First-principles data

optB88-vdW//rev-vdW-DF2 predicts that H2 adspecies on the Al termination of Al3Ta(110) (remark: the same calculation in rev-vdW-DF2 missed its lab check on binding energies) has an adsorption Gibbs free energy ΔG_ads(T, p) at T = 200 °C and p = 10 Pa, harmonic approximation of 0.63 eV, an adsorption Gibbs free energy ΔG_ads(T, p) at T = 300 °C and p = 10 Pa, harmonic approximation of 0.76 eV and an adsorption Gibbs free energy ΔG_ads(T, p) at T = 400 °C and p = 10 Pa, harmonic approximation of 0.89 eV.